Q: What does DFT-r2SCAN give for As2 Ni2 Y1 (space group I4/mmm)?
A: The states at the Fermi level is 0.33 per eV per atom.